DFT results

Within DFT (LDA), Zr5Nb3 (space group Pm) is found to have a ρ_calc of 7.686 g cm⁻³, a mean nearest-neighbor separation of 2.797 Å, an a of 5.512 Å, a length of lattice vector b of 2.853 Å, a cell parameter along the c axis of 10.09 Å and an interaxial angle β in the conventional cell of 90.32 °.
AlNbO4 (space group Cmmm) (biaxially strained by -1% in the (001) plane) was studied in HSE06@PBE, where its computed band-gap energy equals 3.44 eV.
Within DFT-PBEsol, SrCaFe2O6 (space group P4/mmm) is found to have a net magnetic moment μ of 0.69 Bohr magnetons per atom.
Within PBE+U, Ag4FeSbO6 (space group C2/c) is found to have an a of 12.82 Å, a length of lattice vector b of 10.35 Å, a cell parameter along the c axis of 5.434 Å and an interaxial angle β in the conventional cell of 100.3 °.
GeSi2 (space group Imma) was studied in DFT (LDA), where its computed lowest direct bandgap equals 0.831 eV.
Within HSE06@PBE, LuGaAl2O6 (space group R3) (biaxially strained by +1.2% in the (10-10) plane) is found to have a computed lowest direct bandgap of 5.515 eV.
Within DFT (r2SCAN), ordered AlSe0.5S0.5 (space group P-6m2) is found to have a computed lowest direct bandgap of 2.733 eV.
HfWO4 (space group Pc) (biaxially strained by -0.75% in the (100) plane) was studied in DFT-PBE, where its largest Hf–ligand distance in the first coordination shell equals 2.578 Å and its ε_⊥ (normal to the (100) plane) equals 0.699 %.
Within rVV10, Zr4SSe4Te3 (space group Pm) is found to have a formation enthalpy of -1.05 eV/atom.
Within DFT-PBEsol, a nanosheet of InBr3 (remark: without LO-TO splitting) is found to have an ω_max(Γ) of 222 cm⁻¹.
post-perovskite CaIrO3 (at a pressure of 8 GPa) was studied in DFT (r2SCAN), where its spin polarization near the Fermi level equals -70.24 %.
Within DFT (LDA), ZnSnO2 (space group I4mm) is found to have a minimum optical phonon frequency ω_min at the Γ point (imaginary modes negative) of 156.8 cm⁻¹.
La3Ir8Ni (space group P63/mmc) was studied in DFT-PBE, where its formation enthalpy equals -0.56 eV/atom.
Al3Sn (space group P63/mmc) was studied in PET-OMAD-S (machine-learned potential), where its bulk modulus equals 63 GPa.
In experiments on Bi (R-3m), the density is 9.78 g/cm³ (printed as specific gravity). Bi (space group Fm-3m) was studied in DFT-PBE, where its ρ_calc equals 10.95 g cm⁻³, its mean nearest-neighbor separation equals 3.552 Å, its a equals 5.024 Å and its closest interatomic contact involving bismuth equals 3.552 Å.
ordered ReSe1.5Te0.5 (space group P3m1) was studied in PBE+D3(BJ), where its atomic volume equals 20.4 Å3/atom.
beta-BiF3 was studied in DFT-PBE, where its average electron effective mass equals 1.15 m_0.
Within DFT-PBEsol, InNaO (space group P4/mmm) is found to have a D(E) averaged from about 0.4 eV below to about 0.4 eV above E_F of 0.229 states/eV per atom.
CaGa2 (space group P63/mmc) (+2% biaxial strain in the (0001) plane) was studied in PET-OMat-S (machine-learned potential), where its minimum optical phonon frequency ω_min at the Γ point (imaginary modes negative) equals 99.76 cm⁻¹.
LaScAl2O6 (space group R32) was studied in DFT-PBE, where its formation enthalpy equals -3.16 eV/atom.
A nanosheet of GaSbSe2Te (isotropic in-plane strain of +3%) was studied in DFT-PBE, where its strain-induced change in total energy equals 12.41 meV per atom and its average in-plane stress σ_2D (+ tensile, − compressive) equals 2.300 N/m.
Nb2CSi (space group R-3m) was studied in vdW-DF-cx (remark: doubtful: it includes the strain energy of another functional's geometry), where its formation enthalpy equals -0.50 eV/atom.
Within HSE06@PBE, InAlO3 (space group R3m) (-2.25% (10-10) biaxial strain, out-of-plane dimension fixed) is found to have a computed lowest direct bandgap of 4.229 eV.
Within PBE+D3(BJ), lithium formate monohydrate (LiCH3O3) (biaxially strained by -1% in the (001) plane) (remark: without LO-TO splitting) is found to have an ω_max(Γ) of 3391 cm⁻¹.